| crystal | space group | system | theory | remark | result |
|---|---|---|---|---|---|
| TiTa2VSi8 | C2 | neutral Si vacancy (next to 4 Si, 2 Ta, 1 Ti and 1 V), 36-atom cell | DFT (PBEsol) | - | near-Fermi-level density of states (DOS, window half-width ≈ 0.4 eV) 0.449 states/eV per atom |
| CuGa2AsTe2 | I-4m2, No. 119 | - | DFT (PBEsol) | - | Hill-averaged shear modulus GH 29.45 GPa; Hill Young's modulus EH 75.82 GPa; elastic stiffness constant C11 101.6 GPa; elastic stiffness constant C12 30.06 GPa; elastic stiffness constant C13 46.11 GPa; elastic stiffness constant C33 86.53 GPa |
| LaRuIrP2 | P4/nmm, No. 129 | (100) surface, d_slab = 8.4 Å | DFT (PBEsol) | - | workfunction 3.9 eV |
| Hf2FePtSb2 | I-42d | (110) surface, 10.9 Å film | LDA+U | doubtful: it includes the strain energy of another functional's geometry | specific surface energy 1.9 J m⁻² |
| Ge3SiC | Cm | Al substituting for Si (next to 1 C), 25% Al | DFT (r2SCAN) | - | unit-cell edge length a 12.11 Å; unit cell dimension b 3.586 Å; cell length c 9.139 Å; mean nearest-neighbor distance dNN of the dopant site 1.973 Å; per-atom volume change ΔV/V0 0.433 % |
| CuAsSe | Pnma, No. 62 | silicon-on-arsenic substitution (Si(As)), 1/8 substitution | DFT (r2SCAN) | - | near-Fermi-level density of states (DOS, window half-width ≈ 0.4 eV) 0.191 states/eV per atom |
| VHfTaC3 | I4mm | (110) surface, 8.8 Å film | hybrid DFT (HSE06) | doubtful: it includes the strain energy of another functional's geometry | specific surface energy 1.3 J m⁻² |
| TiNb3C2N2 | I4/mmm, No. 139 | (100) surface, d_slab = 10.9 Å | DFT (LDA) | doubtful: it includes the strain energy of another functional's geometry | specific surface energy 1.7 J m⁻² |
| YSc2In3Se6 | C2/m, No. 12 | zinc-on-indium substitution (Zn(In)) (site 1 of 2), 1/9 substitution | hybrid DFT (HSE06) | - | calculated widest gap in the density of states around EF 0.613 eV; calculated occupied-unoccupied gap 0.000 eV |
| LaAg8Cu4 | C2/m | Au substituting for Ag (14-fold site), 1 in 16 | hybrid DFT (HSE06) | - | substitution energy E_sub -0.4 eV |
| Cs2SnZn2Te4 | C2/m, No. 12 | - | hybrid DFT (HSE06) | - | calculated minimum direct band gap 1.472 eV |
| CoPS | P21/c | - | DFT (PBEsol) | - | Debye temperature derived from elastic moduli 689.5 K |
| FeCo4Ni4 | I4/mmm, No. 139 | (001) surface, d_slab = 5.2 Å | DFT (PBEsol) | - | workfunction 4.9 eV |
| In2Ga5PAs6 | R3m, No. 160 | neutral native arsenic interstitial (As(i)), relative to the pure elements, supercell of 42 atoms | DFT (r2SCAN) | - | ΔEf 3.1 eV |
| ordered Ta0.25Nb0.75W0.75Mo0.25 | R3m, No. 160 | neutral niobium vacancy (V(Nb)) (next to 3 Mo, 6 Nb, 1 Ta and 4 W), 32-site supercell | MS-B86bl | - | near-Fermi-level density of states (DOS, window half-width ≈ 0.4 eV) 0.761 states/eV per atom |
| Zr5RuCo4 | P4/mmm, No. 123 | (110) surface, d_slab = 4.5 Å | DFT (PBEsol) | - | net spin moment 0.0 μB per atom |
| ordered Ti2Ga0.5Al0.5N | P-6m2, No. 187 | (11-20) surface, d_slab = 5.9 Å | DFT (r2SCAN) | - | mean nearest-neighbor separation 2.159 Å; slab thickness d between the centres of the outermost atoms 4.449 Å; shortest nearest-neighbor distance 1.930 Å |
| Mg6Ag2Ga | P-3m1, No. 164 | neutral magnesium vacancy (V(Mg)) (next to 3 Ag, 1 Ga and 10 Mg), relative to the pure elements, supercell of 36 atoms | DFT (LDA) | doubtful: it includes the strain energy of another functional's geometry | ΔEf 0.2 eV |
| ordered Sb2Se1.5Te1.5 | - | neutral tellurium vacancy (V(Te)) (site 1 of 3) in a sheet, 20-site supercell | DFT (LDA) | doubtful | CBM depth below vacuum 4.9 eV |
| In2AlN3 | P-3m1, No. 164 | (11-20) surface, d_slab = 6.3 Å | HISS | - | CBM depth below vacuum 4.9 eV |
| In3NAsSb | Cm, No. 8 | neutral indium vacancy (V(In)) (site 2 of 3), 36-site supercell | hybrid DFT (HSE06) | - | near-Fermi-level density of states (DOS, window half-width ≈ 0.4 eV) 0.096 states/eV per atom |
| Ti2TaW2Mo4 | C2/m, No. 12 | (001) surface, d_slab = 13.4 Å | DFT (r2SCAN) | - | near-Fermi-level density of states (DOS, window half-width ≈ 0.2 eV) 0.857 states/eV per atom |
| ordered Hg0.25Zn0.75Se0.25Te0.75 | Amm2, No. 38 | neutral tellurium vacancy (V(Te)) (next to 1 Hg and 3 Zn), relative to the pure elements, supercell of 32 atoms | hybrid DFT (HSE06) | doubtful: it includes the strain energy of another functional's geometry | ΔEf 1.8 eV |
| ordered Mo0.75W0.25Se2 | Imm2, No. 44 | - | r²SCAN+D3(BJ)-ATM | - | calculated E_gap 1.0 eV |